## ZrMo2 Laves phase
DFT (r2SCAN) results
resistivity at 300 K: 13 μΩ cm

## L12-ordered CuPt3
MEAM (force field) results
energy of mixing from Pt and Cu in the Fm-3m structure: -139.2 meV/atom